Calculated properties

Compound & Theory & Remark & Activation barrier from the separately adsorbed reactants [eV] \\
\hline
reaction CH3C* + O* → CH2C* + OH* on the W(110) surface & optB88-vdW//rev-vdW-DF2 & the same calculation in rev-vdW-DF2 missed its lab check & 1.78 \\